{"compound": "α-quartz silicon dioxide", "system": "S–Li complex (S_O–Li_i), overall spin moment 0 μB when the defect charge is +1, 1 μB when it is 0", "method": "DFT-r2SCAN", "remark": "a lower electronic state was found; one charge is never the lowest (negative U); the pair isn't bound at some charges; such energies were too low in their lab check", "vertical photoionisation energy for electron release from charge state 0 [eV]": 5.22, "vertical emission energy for recombination of a valence band hole with the defect in charge state 0 [eV]": 1.39}
{"compound": "ordered Hf0.5Zr0.5O2", "space_group": "Pc", "system": "O self-interstitial (O_i), overall spin moment 1 μB when the defect charge is +1, 0 μB when it is 0", "method": "DD-r2SCAN", "remark": "one charge is never the lowest (negative U); the host also self-traps holes; such values missed their lab check", "vertical excitation energy from the VBM to the defect level, initial charge state +1 [eV]": 2.50}